| Compound | Symmetry | Functional | Formation energy per atom [eV atom⁻¹] |
|---|---|---|---|
| orthorhombic CsPbBr3 | Pnma | PET-OMAD-S (machine-learned potential) | -1.41 |